Calculated properties

SG4 predicts that KTlI2 in R3m, no. 160 has an atomic volume of 43 Å³/atom. r2SCAN gives YCd2PO6 in R-3, no. 148 an atomic volume of 11 Å³/atom. HSE06 predicts that CoAl2 in Fm-3m, no. 225 has a lowest Γ-point phonon frequency excluding acoustic modes (imaginary reported as negative) of 271.0 cm⁻¹. HSE06 predicts that InHf2Ti in P4/mmm, no. 123 has a B_0 of 108 GPa. BEEF-vdW predicts that TiRhNiAl in F-43m, no. 216 has a lowest Γ-point phonon frequency excluding acoustic modes (imaginary reported as negative) of 135.7 cm⁻¹. rVV10 predicts that NaAcSbH in P-6m2 (+2% uniaxial strain along [0001], other dimensions held) has a lowest Γ-point phonon frequency excluding acoustic modes (imaginary reported as negative) of 57.21 cm⁻¹. revTPSS gives ScInAuAl in Pmmm, no. 47 (remark: doubtful: it includes the strain energy of another functional's geometry) a formation enthalpy of -0.5 eV atom⁻¹. PBEsol gives Mo6RhNi in Pm-3, no. 200 a Poisson's ratio (Voigt–Reuss–Hill average) of 0.334, a longitudinal sound speed in the polycrystalline material of 6.278 km s⁻¹, a polycrystalline shear wave velocity of 3.132 km s⁻¹ and a θ_D^el of 428.6 K. HSE06 gives Cs2Ag2HfSeS3 in P1, no. 1 a density of 4.992 g/cc, a mean nearest-neighbour distance of 2.733 Å, an a-axis length of 6.233 Å, a b-axis lattice constant of 6.259 Å, a length of lattice vector c of 7.785 Å and a Se–neighbour distance averaged over the 3 closest atoms of 2.655 Å. HSE06 gives FeRh2In in P4/mmm, no. 123 (under uniaxial strain of -1.5% in the [100] direction) (remark: without LO-TO splitting) a highest optical phonon frequency at Γ of 262 cm⁻¹. DD-r2SCANH gives FrKI2 in R-3m (+3% biaxial strain in the (0001) plane, other dimensions held) a calculated energy gap of 6.1 eV. HSE06+D3 predicts that GaCl2I in C2/m, no. 12 (under 4.5 GPa) has an atomic volume of 27 Å³/atom. PET-OMat-S (machine-learned potential) gives CdTa3B8 in P6/mmm, no. 191 (remark: doubtful: the cell is unstable against strain in DFT) a C11 of 437.2 GPa, a C12 of 18.02 GPa, a C13 of 21.54 GPa, a C33 of 35.62 GPa and a C44 of -207.8 GPa. TM predicts that HfAgZn2 in F-43m, no. 216 has a calculated energy gap of 0.0 eV. LDA predicts that Ge4As3PSe4 in P1 has a calculated energy gap of 0.2 eV. N12 predicts that MgTi2Mo in P4/mmm, no. 123 has an atomic volume of 17 Å³/atom. optB86b-vdW gives YbHgSn in P6_3mc, no. 186 (remark: doubtful) a DOS within ~0.2 eV of E_F of 0.178 states/eV per atom. r2SCAN gives ZrTiB4 in P6/mmm, no. 191 (remark: doubtful: two programs disagree under PBEsol) a 300 K lattice-scattering resistivity along c of 7.705 uOhm cm. r2SCAN+D3(BJ)-ATM gives In5P2As3 in I-4m2 a direction-averaged hole mass m_h (harmonic mean) of 0.094 mₑ. PET-OMat-S (machine-learned potential) predicts that ScRhNiZn in F-43m, no. 216 has an atomic volume of 15 Å³/atom. PBEsol predicts that Mn2AlB2 MAB phase in Cmmm, no. 65 (under uniaxial strain of -2% in the [100] direction) has a lowest Γ-point phonon frequency excluding acoustic modes (imaginary reported as negative) of 207.9 cm⁻¹. PBEsol+DMFT gives MnFe2ZnN in P4/mmm, no. 123 (+2% biaxial strain in (110), no Poisson relaxation) a maximum PM-phase persistent d-shell moment of 3.170 Bohr magnetons and a max. instantaneous d moment of 3.407 Bohr magnetons. LDA predicts that Sn2Ge2S3Se in Cm (-2% biaxial strain in the (001) plane) has a strain energy per atom of 4.830 meV per atom and an average in-plane stress (tensile positive) of -1.534 GPa. SCAN+rVV10 gives PdPt2TeS5 in Cm, no. 8 an atomic volume of 20 Å³/atom.